{"compound": "GaAlAs2 (P-4m2) with Zn on 12.5% of the Ga sites (1.4×10²¹ cm⁻³)", "system": "ordered alloy, periodic array of neutral dopants, at the undoped r2SCAN lattice, no spin-orbit coupling", "method": "r2SCAN", "remark": "not checked against measurements", "conduction valley offset ΔE_Γ from the band edge (undoped host) [eV]": 0.074, "shift of the Γ-point conduction band valley relative to E_C after doping [eV]": -0.004, "undoped-host energy of the Γ–M conduction valley 0.94 of the way from Γ toward M, measured from the CBM [eV]": 0.303, "doping-induced change in the separation from the CB minimum of the conduction valley at 0.94 along Γ→M [eV]": -0.048}